- Pb2MgSnCl8 (lead magnesium tin chloride) in P2/m, monoclinic: r²SCAN+rVV10 electric field gradient (EFG) V_zz at lead nuclei 3.52 ×10²¹ V/m², asymmetry parameter of the electric field gradient at Pb 0.80, electric field gradient (EFG) V_zz at magnesium nuclei 0.24 ×10²¹ V/m², asymmetry parameter of the electric field gradient at Mg 0.59, magnitude of the Mg quadrupole coupling constant 1.14 MHz, highest-frequency Mg NQR line 0.322 MHz
- Np2Rh2In in P4/mbm: DFT (r2SCAN) (remark: metallic, and in good metals electrons carry most of the heat) Pugh's ductility index (B/G) 3.10, longitudinal sound velocity 3.49 km s⁻¹, shear sound velocity 1.66 km s⁻¹, average sound speed v_avg 1.86 km s⁻¹, Θ_D 200 K, minimum lattice thermal conductivity 0.49 W/mK